DFT results

We ran r2SCAN meta-GGA on TaCoGe (space group Pnma) and found that its 4p-projected electron count per Ge site in the occupied bands is 3.1 and its normalized first moment of the occupied Ge 4p projected density of states about EF is -4.38 eV.
We ran r2SCAN+U on LuCrO3 (space group Pnma) and found that its 2p-projected electron count per O site in the occupied bands is 5.0 and its band center ε_2p − E_VBM of occupied O states is -3.37 eV.
We ran r2SCAN meta-GGA on La5Al3 (space group I4/mcm) and found that its 5d-projected electron count per La site in the occupied bands is 2.2, its normalized first moment of the occupied La 5d projected density of states about EF is -1.31 eV, its 4f-projected electron count per La site in the occupied bands is 0.1, its normalized first moment of the occupied La 4f projected density of states about EF is -0.80 eV, its 3p-projected electron count per Al site in the occupied bands is 2.1 and its normalized first moment of the occupied Al 3p projected density of states about EF is -1.20 eV.
When FeCo16NiS16 (space group P4/mmm, no. 123) is calculated with r2SCAN meta-GGA, the 3d-projected electron count per Ni site in the occupied bands is 8.7, the normalized first moment of the occupied Ni 3d projected density of states about EF is -2.42 eV, the 3d-projected electron count per Co site in the occupied bands is 7.9, the normalized first moment of the occupied Co 3d projected density of states about EF is -2.15 eV, the 3d-projected electron count per Fe site in the occupied bands is 6.9 and the normalized first moment of the occupied Fe 3d projected density of states about EF is -1.61 eV.